Crystal & Space group & System & Theory & Remark & Maximum zone-center phonon frequency (no LO-TO splitting) [cm⁻¹] \\
\hline
KLi$_2$F$_3$ & No. 71 & biaxially strained by +1.6% in the (010) plane & DFT-r2SCAN & without LO-TO splitting & 464 \\
Nb$_2$BAs & No. 194 & - & DFT-PBEsol & without LO-TO splitting & 622 \\
Ag$_2$HgGeSe$_3$Te & No. 8 & at 3 GPa & DFT-r2SCAN & without LO-TO splitting & 289 \\
GaAl$_3$P$_3$Sb & No. 25 & - & DFT-PBEsol & without LO-TO splitting & 433 \\
MgCdHgSe$_3$ & No. 44 & - & DFT-r2SCAN & without LO-TO splitting & 286 \\
TiBiTe$_2$ & No. 187 & - & DFT-PBEsol & without LO-TO splitting & 312 \\
Mn$_2$N & No. 194 & biaxially strained by +2.4% in the (0001) plane & MACE-MPA-0 (machine-learned potential) & without LO-TO splitting & 406 \\
KHI2 & I4/mcm & - & PBEsol+D3(BJ) & without LO-TO splitting & 1072 \\
Al$_4$BAs$_3$P$_2$ & No. 160 & - & PET-OMat-S (machine-learned potential) & without LO-TO splitting & 625 \\
cubic In$_2$Ge$_2$O$_7$ & - & - & DFT-HSE06 & without LO-TO splitting & 829 \\
Na$_2$PbBr$_4$ & No. 65 & - & PET-OMAD-S (machine-learned potential) & without LO-TO splitting & 166 \\
BaCuSn$_3$ & No. 107 & biaxially strained by -1% in the (100) plane & DFT-r2SCAN & without LO-TO splitting & 172 \\
Ba$_2$CaCl$_6$ & No. 189 & at the lattice parameters of Ba$_2$SrCl$_6$ & PET-OMat-S (machine-learned potential) & without LO-TO splitting & 214 \\
KLiTe & No. 129 & - & DFT-PBEsol & without LO-TO splitting & 337 \\
Cu3Au-type PtNi$_3$ & - & biaxially strained by +2% in the (110) plane & DFT-PBEsol & without LO-TO splitting & 263 \\
Y$_2$BiO$_2$ & No. 139 & - & DFT-PBEsol & without LO-TO splitting & 535 \\